Simulation summary

Compound & Symmetry & Theory & Result & experiment \\
\hline
AlInZnO$_{4}$ & Cmcm, No. 63 & GW (G0W0 from r2SCAN) & calculated least direct gap 4.22 eV; quasiparticle weight at valence top 0.77; quasiparticle weight at conduction bottom 0.84; calculated band gap with spin-orbit coupling 4.04 eV; calculated least direct gap with spin-orbit coupling 4.22 eV & - \\
Ca2Ru2Zn15 & R-3m & DFT-r2SCAN & electrons per atom (filled shells, Ru 4d) 7.9; band centre from the Fermi level (filled shells, Ru 4d) -2.22 eV; electrons per atom (filled shells, Zn 3d) 10; band centre from the Fermi level (filled shells, Zn 3d) -7.65 eV & - \\
AuAg$_{2}$F$_{8}$ & C2/m, No. 12 & DFT-r2SCAN & reflectance (450 nm) 34 %; reflectance (550 nm) 62 %; reflectance (633 nm) 48 %; reflectance (650 nm) 48 % & - \\
Al$_{3}$Ga$_{4}$Sr & P4/mmm, No. 123 & DFT-r2SCAN & mean Bader charge (Sr) 1.39 e; mean Bader charge (Ga) -0.89 e; mean Bader charge (Al) 0.72 e & - \\
FeLuRbS$_{3}$ & P2$_{1}$/m, No. 11 & r2SCAN+rVV10 & energy above hull 19 meV/atom; cohesive energy 4.85 eV/atom; density 4.54 g/cm³ & - \\
IrRh$_{2}$RuLa$_{6}$ & R3, No. 146 & DFT-r2SCAN & mean interband ε2 from 800 to 2500 nm 28 & - \\
SnNi$_{9}$Sb$_{2}$ & P4/mmm, No. 123 & DFT-r2SCAN & nearest neighbours (Ni–Sb) 2.59 Å; nearest neighbours (Ni–Ni) 2.60 Å; nearest neighbours (Ni–Sn) 2.61 Å & - \\
Cu$_{4}$PdSr$_{2}$Ge$_{3}$ & P$\bar{4}$m2, No. 115 & DFT-r2SCAN & resistivity times mean free path along worst axis 59.6 ×10⁻¹⁶ Ω m² & - \\
C22H20CoN6O10 & P-1 & r2SCAN+rVV10 & electrons per atom (filled shells, N 2p) 3.5; band centre from the valence band top (filled shells, N 2p) -5.71 eV; electrons per atom (filled shells, H 1s) 0.6; band centre from the valence band top (filled shells, H 1s) -7.61 eV & - \\
CoFe & Cm, No. 8 & DFT-r2SCAN & nearest neighbours (Fe–Co) 2.43 Å & - \\
Pb$_{3}$Au & I$\bar{4}$2m, No. 121 & DFT-r2SCAN & shear modulus 11.9 GPa; Young's modulus 33.3 GPa; Poisson ratio 0.40; density 12.4 g/cm³; hydrostatic bulk modulus 53.7 GPa; universal anisotropy index 0.45 & density = 12.8 g/cm³ (tetragonal) \\
EuHfAs2 & R-3m & DFT-r2SCAN & net moment 0.00 μB/atom & - \\
KTlSe3 & Cmc21 & r2SCAN+rVV10 & field gradient Vzz (K) -0.77 ×10²¹ V/m²; field gradient's asymmetry (K) 0.02; quadrupole coupling size (K) 1.13 MHz; highest NQR line (K) 0.564 MHz; field gradient Vzz (Tl) 13.1 ×10²¹ V/m²; field gradient's asymmetry (Tl) 0.65 & - \\
Ba3Ga2Ge2 & C2/m & DFT-r2SCAN & reflectance (450 nm) 44 %; reflectance (550 nm) 42 %; reflectance (633 nm) 40 %; reflectance (650 nm) 40 % & - \\
Ga$_{4}$AgNi$_{5}$ & P4/mmm, No. 123 & DFT-r2SCAN & volume 12.3 Å³/atom & - \\
Cu2AlBS4 & I-4 & DFT-r2SCAN & energy of formation -0.70 eV/atom & - \\
HfSrAs$_{2}$ & R$\bar{3}$m, No. 166 & DFT-HSE06 & calculated band gap 0.00 eV & - \\
MnAgKBr$_{5}$ & C2/c, No. 15 & r2SCAN+U+rVV10 & field gradient Vzz (Mn) 2.32 ×10²¹ V/m²; field gradient's asymmetry (Mn) 0.47; quadrupole coupling size (Mn) 18.5 MHz; highest NQR line (Mn) 5.33 MHz & - \\
Al$_{3}$Ga$_{8}$Y$_{3}$ & Immm, No. 71 & DFT-r2SCAN & energy of formation -0.47 eV/atom & - \\
Pd$_{4}$Sr$_{3}$Si$_{4}$ & Immm, No. 71 & DFT-r2SCAN & mean Bader charge (Sr) 1.40 e; mean Bader charge (Pd) -0.93 e; mean Bader charge (Si) -0.13 e & - \\
Cs2TiTe2S & C2/m & r2SCAN+rVV10 & nearest neighbours (Ti–S) 2.32 Å; nearest neighbours (Ti–Te) 2.55 Å; nearest neighbours (Cs–S) 3.74 Å; nearest neighbours (Cs–Te) 3.75 Å & - \\
Ba2GaSn2 & C2/m & DFT-r2SCAN & energy of formation -0.69 eV/atom & - \\
Sc$_{8}$CSe$_{4}$S$_{3}$ & R$\bar{3}$m, No. 166 & DFT-r2SCAN & plasma frequency 2.76 eV; rms Fermi velocity 3.90 ×10⁵ m/s; resistivity times mean free path 27.3 ×10⁻¹⁶ Ω m²; lowest plasma frequency 2.26 eV; highest plasma frequency 2.98 eV; resistivity times mean free path along best axis 23.8 ×10⁻¹⁶ Ω m² & - \\
CsSr2PuCl8 & Pmmm & r2SCAN+rVV10 & magnetisation 0.16 T & - \\